compound; space group; system; functional; remark; energy of formation [eV]
ordered Ta0.5Nb0.5SiP; P4mm, No. 99; neutral V_Ta center, 24-site supercell, all Δμ = 0 relative to the elemental phases; hybrid DFT (HSE06); doubtful: it includes the strain energy of another functional's geometry; 4.89
LaMn2Al2C; P4/mmm, No. 123; neutral V_Mn center, 24-site supercell, all Δμ = 0 relative to the elemental phases; hybrid DFT (HSE06); doubtful: it includes the strain energy of another functional's geometry; 1.59